DFT results

Q: What does HSE give for C_Si in α-quartz SiO2 (P3221) (charge +1, spin 1/2, about C1 symmetry, nucleus: O with 1 Si at 1.66 Å, with the most spin)?
A: The p contribution to the site's PAW-sphere spin magnetisation is 0.720 electrons.

Task: estimate the HSE result for a C_O-V_O pair in α-Al2O3 (R-3c) (charge +1, spin 1/2, about C1 symmetry, nucleus: O with 4 Al at 1.87 to 1.98 Å, 2.82 Å from the atom with the most spin).
Answer: p contribution to the site's PAW-sphere spin magnetisation 0.012 electrons

Task: estimate the HSE result for a H_i-N_i pair in monoclinic HfO2 (charge -1, spin 1/2, about C1 symmetry, nucleus: O with 3 Hf at 2.03 to 2.06 Å, 4.36 Å from the atom with the most spin) (remark: this charge is never the stable one).
Answer: p contribution to the site's PAW-sphere spin magnetisation 0.018 electrons

Q: What does HSE give for Si_N in AlN (charge +1, spin 1, about Cs symmetry, nucleus: N with 4 Al at 1.88 to 1.91 Å, 3.25 Å from the atom with the most spin)?
A: The p contribution to the site's PAW-sphere spin magnetisation is 0.027 electrons.

Q: What does HSE give for a vacancy of N in β-Si3N4 (P63/m) (charge +2, spin 1/2, on the N site with 3 Si at a mean 1.73 Å, about Cs symmetry, nucleus: N with 3 Si at 1.68 to 1.76 Å, 1.68 Å from the atom with the most spin, mean of 4 alike) (remark: this charge is never the stable one)?
A: The p contribution to the site's PAW-sphere spin magnetisation is 0.013 electrons.